Simulation summary

clean InP(110), Si atom (in Cl5Si2; bonded to 3 Cl and Si) of reacted Si2Cl6 (split into Cl5Si2 (on P) and Cl (on In)), coverage = 0.68/nm2 | PBEsol ΔSCF on r²SCAN+rVV10 geometries (remark: not checked against measurements; other products may be lower) | core-level Si 2p3/2 binding-energy shift (relative to Si bonded to 3 Cl and Si in gaseous Si2Cl6): -1.33 eV